Computed values

Within DFT (PBE), Ti2GeO6 [C2] is found to have a volume of 18 Å³ per atom.

Within DFT (PBEsol), Ti2LaKO6 [Amm2] is found to have a volume of 12 Å³ per atom.